Computed values

Formula & Case & Theory & Conduction band minimum below the vacuum level [eV] \\
\hline
SiP & two-dimensional (2D) nanosheet & vdW-DF3-opt2 & 4.6 \\
Ga2Mg2S5 & two-dimensional (2D) nanosheet & r2SCAN+D4 & 3.8 \\
Te2As2S & two-dimensional (2D) nanosheet & DFT-LDA & 4.3 \\
BSe & two-dimensional (2D) nanosheet, two layers, parallel, Se over Se & rVV10 & 3.3 \\